DFT results

Q: What does r²SCAN+rVV10 give for the (001) surface plane of ZrCo₄Ge₆ (No. 121) (12.8 Å film)?
A: The density of states within about 0.2 eV of the Fermi level is 0.413 states/eV per atom.